Computed values

## gaseous ZrCl3I, name: trichloroiodozirconium
CCSD(T)//ωB97X-D3(BJ) results
remark: not checked against measurements
ionization energy (adiabatic): 9.88 eV
electron affinity (adiabatic): 1.71 eV